Compound  Space group  System  Theory  Lattice thermal conductivity (k_L) [W/(m·K)]  κ_L (isotopically pure) [W/(m·K)]  Lattice thermal conductivity at a grain size of 100 nm [W/(m·K)]  Lattice thermal diffusivity α_L [mm²/s]  Isochoric volumetric heat capacity [MJ/(m³ K)]  Heat-capacity-weighted anharmonic linewidth-to-frequency ratio in percent
CdBeSe2  Pmc2_1  at 600 K  r²SCAN  3.7  3.7  2.2  2.0  1.79  2.7